First-principles data

WMo4S10 (space group Cm, no. 8), two-dimensional structure, 2L; r²SCAN+D3(BJ); mean nearest-neighbor separation: 2.400 Å; separation of the outermost nuclei along the surface normal: 9.293 Å; mean interlayer spacing ⟨d⟩: 6.178 Å
Pd7Ni5(100) slab (space group C2/m, no. 12), thickness t = 16.3 Å; r²SCAN; mean nearest-neighbor separation: 2.551 Å; separation of the film's two opposite outermost atomic planes: 14.82 Å; shortest interatomic distance: 2.511 Å
zirconium tungstate (space group P-3m1, no. 164), two-dimensional structure, 2L; rVV10; mean nearest-neighbor separation: 1.814 Å; separation of the outermost nuclei along the surface normal: 12.89 Å; mean interlayer spacing ⟨d⟩: 5.886 Å
Hf2ZrNbN3(11-20) slab (space group R3m, no. 160), thickness t = 6.3 Å; r²SCAN; mean nearest-neighbor separation: 2.100 Å; separation of the film's two opposite outermost atomic planes: 5.025 Å; shortest interatomic distance: 2.029 Å
HfZr2Ag(110) slab (space group P4/mmm, no. 123), thickness t = 11.1 Å; r²SCAN; mean nearest-neighbor separation: 2.987 Å; separation of the film's two opposite outermost atomic planes: 8.948 Å; shortest interatomic distance: 2.930 Å
Sr8Ca (space group I4/mmm), (101) surface, 10.6 Å film; r²SCAN; mean nearest-neighbor separation: 4.137 Å; separation of the film's two opposite outermost atomic planes: 8.940 Å; shortest interatomic distance: 4.083 Å
CaTa2O6 (space group C2/m), (010) surface, 5.7 Å film; HSE; mean nearest-neighbor separation: 1.898 Å; separation of the film's two opposite outermost atomic planes: 4.742 Å; shortest interatomic distance: 1.766 Å
ZnInGa, slab model of the (001) surface, roughly 12 angstroms thick, using the ordered phase's crystallographic axes, outermost gallium atoms replaced by cadmium; GGA-PBEsol; mean nearest-neighbor separation: 2.665 Å; separation of the outermost nuclei along the surface normal: 11.09 Å; nearest-neighbour distance from a substitution site to the rest of the slab: 2.702 Å
MgGa2(110) slab (space group I4/mmm, no. 139), thickness t = 6.4 Å; r²SCAN; mean nearest-neighbor separation: 2.819 Å; separation of the film's two opposite outermost atomic planes: 4.419 Å; shortest interatomic distance: 2.710 Å
A15 niobium-germanium; GGA-PBEsol; mean nearest-neighbor separation: 2.628 Å; lattice constant a: 5.105 Å; mean bond length at the Nb site for 14-fold coordination: 2.966 Å [measured: a = 5.166 Å (β-W)]
CuAlSSe(010) slab (space group Cc, no. 9), thickness t = 15.3 Å; HSE; mean nearest-neighbor separation: 2.286 Å; separation of the film's two opposite outermost atomic planes: 14.22 Å; shortest interatomic distance: 2.145 Å
AuGeP2 (space group I-42d), (110) surface, 9.8 Å film; r²SCAN; mean nearest-neighbor separation: 2.331 Å; separation of the film's two opposite outermost atomic planes: 8.231 Å; shortest interatomic distance: 2.259 Å
CrMnAl2(110) slab (space group P4mm, no. 99), thickness t = 8.2 Å; r²SCAN; mean nearest-neighbor separation: 2.381 Å; separation of the film's two opposite outermost atomic planes: 6.627 Å; shortest interatomic distance: 2.218 Å
Na4BaAs2(11-20) slab (space group R-3m, no. 166), thickness t = 12.5 Å; HSE; mean nearest-neighbor separation: 2.981 Å; separation of the film's two opposite outermost atomic planes: 10.92 Å; shortest interatomic distance: 2.834 Å
BaAlGeF(101) slab (space group P4/nmm, no. 129), thickness t = 15.5 Å; r²SCAN; mean nearest-neighbor separation: 2.560 Å; separation of the film's two opposite outermost atomic planes: 14.63 Å; shortest interatomic distance: 2.477 Å
MgYPt4Al2(11-20) slab (space group R-3m, no. 166), thickness t = 10.7 Å; r²SCAN; mean nearest-neighbor separation: 2.591 Å; separation of the film's two opposite outermost atomic planes: 9.342 Å; shortest interatomic distance: 2.483 Å
TiAgZnIn (space group P4mm), (110) surface, 4.2 Å film; r²SCAN; mean nearest-neighbor separation: 2.723 Å; separation of the film's two opposite outermost atomic planes: 2.489 Å; shortest interatomic distance: 2.650 Å
Co3Ni(111) slab (space group Pm-3m, no. 221), thickness t = 6.0 Å; GGA-PBEsol; mean nearest-neighbor separation: 2.419 Å; separation of the film's two opposite outermost atomic planes: 3.960 Å; shortest interatomic distance: 2.416 Å
lautite (CuAsS) (space group Pnma, no. 62), (110) facet, thickness t = 3.6 Å; GGA-PBEsol; mean nearest-neighbor separation: 2.168 Å; separation of the film's two opposite outermost atomic planes: 2.963 Å; shortest interatomic distance: 2.131 Å
Ag2SnTe3 (space group Fdd2), (010) surface, 13.5 Å film; GGA-PBEsol; mean nearest-neighbor separation: 2.726 Å; separation of the film's two opposite outermost atomic planes: 11.74 Å; shortest interatomic distance: 2.686 Å
YZrAs(100) slab (space group P4/nmm, no. 129), thickness t = 6.1 Å; r²SCAN; mean nearest-neighbor separation: 2.915 Å; separation of the film's two opposite outermost atomic planes: 4.338 Å; shortest interatomic distance: 2.858 Å
Ta5Nb6Pd(001) slab (space group Immm, no. 71), thickness t = 20.6 Å; r²SCAN; mean nearest-neighbor separation: 2.778 Å; separation of the film's two opposite outermost atomic planes: 18.29 Å; shortest interatomic distance: 2.724 Å
HfTa4C5 (space group I4/mmm), (001) surface, 11.2 Å film; r²SCAN; mean nearest-neighbor separation: 2.183 Å; separation of the film's two opposite outermost atomic planes: 9.107 Å; shortest interatomic distance: 2.086 Å
Pt2Ni3(110) slab (space group I4/mmm, no. 139), thickness t = 5.7 Å; r²SCAN; mean nearest-neighbor separation: 2.441 Å; separation of the film's two opposite outermost atomic planes: 3.849 Å; shortest interatomic distance: 2.348 Å
Au2Zn2Al, slab model of the (010) surface, roughly 14 angstroms thick, using the ordered phase's crystallographic axes, outermost gold atoms replaced by copper; GGA-PBEsol (remark: doubtful: the cells may differ in a second way, such as a distortion that only some of them made, so their differences needn't come from the stated change); mean nearest-neighbor separation: 2.558 Å; separation of the outermost nuclei along the surface normal: 11.63 Å; nearest-neighbour distance from a substitution site to the rest of the slab: 2.455 Å
Au3Ag5(100) slab (space group I-4m2, no. 119), thickness t = 6.1 Å; r²SCAN; mean nearest-neighbor separation: 2.860 Å; separation of the film's two opposite outermost atomic planes: 4.173 Å; shortest interatomic distance: 2.843 Å
BiInSb2Te6 (space group Pm, no. 6), two-dimensional structure, 2L; r²SCAN+D3(BJ); mean nearest-neighbor separation: 2.997 Å; separation of the outermost nuclei along the surface normal: 17.70 Å; mean interlayer spacing ⟨d⟩: 10.35 Å
Zr3S2Se4 (space group C2/m, no. 12), two-dimensional structure, 1 layer thick; r²SCAN+D3(BJ); mean nearest-neighbor separation: 2.614 Å; separation of the outermost nuclei along the surface normal: 3.216 Å; lattice constant a: 3.759 Å; b-axis lattice constant: 19.50 Å
WAg(110) slab (space group Cmme, no. 67), thickness t = 10.3 Å; r²SCAN; mean nearest-neighbor separation: 2.636 Å; separation of the film's two opposite outermost atomic planes: 8.843 Å; shortest interatomic distance: 2.498 Å
Y2RuCo, slab model of the (110) surface, ca. 7 Å thick, outermost cobalt exchanged for copper; GGA-PBEsol; mean nearest-neighbor separation: 2.808 Å; separation of the outermost nuclei along the surface normal: 4.805 Å; nearest-neighbour distance from a substitution site to the rest of the slab: 2.809 Å
Hf2VN3 (space group P-3m1), (10-10) surface, 5.4 Å film; r²SCAN (remark: doubtful); mean nearest-neighbor separation: 2.015 Å; separation of the film's two opposite outermost atomic planes: 4.216 Å; shortest interatomic distance: 1.845 Å
calcium nitride fluoride(001) slab (space group Fd-3m, no. 227), thickness t = 4.9 Å; HSE; mean nearest-neighbor separation: 2.348 Å; separation of the film's two opposite outermost atomic planes: 2.475 Å; shortest interatomic distance: 2.319 Å